Ta3Be2 (space group P4/mbm), averaged over orientations, single crystal with fully diffuse surfaces | PBEsol + a Boltzmann size-effect model (remark: not checked against measurements; its bulk resistivity comes from a calculation that missed its lab check; the phonons aren't converged) | ρ(295 K) of a square wire, w = h = 5 nm 53.6 μΩ-cm | ρ(295 K) of a square wire, w = h = 10 nm 43.7 μΩ-cm | ρ(295 K) of a square wire, w = h = 20 nm 39.0 μΩ-cm | ρ(295 K) of a square wire, w = h = 50 nm 36.4 μΩ-cm
D022 NbPd3 (space group I4/mmm), (001) top surface, current along [100], single crystal with fully diffuse surfaces | r2SCAN + a Boltzmann size-effect model (remark: not checked against measurements; its bulk resistivity comes from a calculation that missed its lab check) | ρ(295 K) of a square wire, w = h = 5 nm 29.8 μΩ-cm | ρ(295 K) of a square wire, w = h = 10 nm 21.0 μΩ-cm | ρ(295 K) of a square wire, w = h = 20 nm 16.2 μΩ-cm
hexagonal niobium disilicide, averaged over orientations, single crystal with fully diffuse surfaces | RPBE + a Boltzmann size-effect model (remark: not checked against measurements; its bulk resistivity comes from a calculation that missed its lab check) | ρ(295 K) of a square wire, w = h = 5 nm 79.5 μΩ-cm | ρ(295 K) of a square wire, w = h = 10 nm 58.1 μΩ-cm | ρ(295 K) of a square wire, w = h = 20 nm 47.4 μΩ-cm | ρ(295 K) of a square wire, w = h = 50 nm 41.1 μΩ-cm
C15 HfMo2, (111) top surface, current along [10-1], single crystal with fully diffuse surfaces | r2SCAN + a Boltzmann size-effect model (remark: not checked against measurements; its bulk resistivity comes from a calculation that missed its lab check) | ρ(295 K) of a square wire, w = h = 5 nm 32.5 μΩ-cm | ρ(295 K) of a square wire, w = h = 10 nm 22.5 μΩ-cm | ρ(295 K) of a square wire, w = h = 20 nm 17.2 μΩ-cm